Calculated properties

[r²SCAN+rVV10] a-Si₀.₇₆H₀.₂₄ (mass density 2.240 g cm⁻³) (remark: a learned potential made the glass): harmonic specific heat at 100 K = 0.308 kJ/(kg K), harmonic specific heat at 150 K = 0.478 kJ/(kg K), harmonic specific heat at 200 K = 0.618 kJ/(kg K), harmonic specific heat at 250 K = 0.723 kJ/(kg K), harmonic specific heat at room temperature = 0.799 kJ/(kg K), harmonic specific heat at 400 K = 0.897 kJ/(kg K)
[r²SCAN+rVV10] a-Ge₃₁Sb₃₇Se₅Te₂₇ (remark: a learned potential made the glass): harmonic specific heat at 500 K = 0.233 kJ/(kg K), harmonic specific heat at 600 K = 0.233 kJ/(kg K)
[r²SCAN+rVV10] a-Hf₀.₇₅Lu₀.₂₅O₁.₈₇₅ (remark: a learned potential made the glass): dens. = 9.401 g/cc, elastic modulus (E) = 136.865 GPa, cation coordination number (mean) = 6.260, average distance between bonded atoms = 2.132 Å, formation energy per atom (E_form) = -3.744 eV per atom
[r²SCAN with HSE06's shift] a-Si₀.₅₂Ba₀.₃B₀.₁₈O₁.₆₁ (remark: a learned potential made the glass): calculated optical band gap (Tauc) = 6.312 eV, refractive index at 633 nm = 1.602